Simulation summary

compound  space group  system  functional  remark  result
beta-silicon nitride  -  lead atom occupying a silicon lattice site (Pb_Si), charge -1, spin 1/2, about Cs symmetry, nucleus: N with 2 Si at 1.65 to 1.66 Å and 1 Pb at 2.15 Å, 2.15 Å from the atom with the most spin, mean of 2 alike  r²SCAN on HSE06 geometries  this charge is never the stable one  e²Qq/h (¹⁴N) -1.77 MHz; ∫(ρ↑ − ρ↓) dV over the atom's Voronoi cell 0.183 electrons
wurtzite aluminum nitride  -  lithium–lithium defect pair (Li_Al–Li_Al), charge -1, spin 1/2, about C1 symmetry, nucleus: N with 1 N at 1.40 Å, 2 Al at 1.93 to 1.94 Å and 1 Li at 2.03 Å, 1.4 Å from the atom with the most spin  hybrid DFT (HSE06)  the ground state is unsure; the sign means little, as η is near 1  e²Qq/h (¹⁴N) -4.17 MHz; EFG asymmetry parameter η 0.90
ZrSiO4  I41/amd  N on O's site next to Y on Zr's site, charge 0, spin 1, about Cs symmetry, nucleus: N with 1 Si at 1.78 Å, 1 Zr at 2.26 Å and 1 Y at 2.69 Å, part of the defect and with the most spin  r²SCAN on HSE06 geometries  -  e²Qq/h (¹⁴N) -5.12 MHz; ∫(ρ↑ − ρ↓) dV over the atom's Voronoi cell 1.638 electrons
alpha-gallium nitride  -  aluminum–fluorine defect pair (Al_Ga–F_N), charge +1, spin 1/2, about Cs symmetry, nucleus: N with 4 Ga at 1.94 to 1.95 Å, 1.94 Å from the atom with the most spin, mean of 2 alike  r²SCAN on HSE06 geometries  this charge is never the stable one; the sign means little, as η is near 1  e²Qq/h (¹⁴N) 0.20 MHz